Relaxed structures from a DFT study of the aqueous cleavage of the Ge-O bond of Ge(OH)3-OGe(OH)3 (a cluster model of GeO2) by HF2⁻ with NH4⁺; 3 further explicit waters, its parts already together

They can include metastable forms and fragments. Learned potentials proposed many of the starting structures.

The reactants' complex (2 F, 2 Ge, 17 H, 1 N and 10 O atoms, singlet), relaxed in B3LYP-D4 in a continuum of water:
32
pbc="F F F"
O -0.517 1.4 -3.026
Ge 0.074 1.559 -1.372
O 1.119 2.976 -1.207
O -1.407 1.708 -0.404
O 0.958 0.066 -0.971
Ge 1.964 -0.479 0.402
O 0.979 -1.422 1.525
O 2.862 0.85 1.138
O 3.1 -1.692 -0.203
F -0.661 2.602 2.069
F 1.488 3.116 1.478
N -1.016 -2.782 -0.074
O -1.02 -0.073 2.647
O -2.696 -0.566 0.445
O 0.226 -2.126 -2.562
H 0.173 1.115 -3.648
H 1.34 3.137 -0.258
H -1.22 2.081 0.491
H 0.269 -0.877 1.981
H 2.33 1.671 1.289
H 3.73 -1.334 -0.849
H -1.722 -0.279 1.991
H -1.362 -3.728 0.112
H -0.247 -2.536 0.578
H -0.652 -2.706 -1.048
H -1.773 -2.078 0.06
H -0.864 0.888 2.535
H 0.53 -1.305 -2.116
H -2.33 0.245 0.019
H -3.66 -0.478 0.417
H -0.388 -1.822 -3.248
H 0.393 2.867 1.81
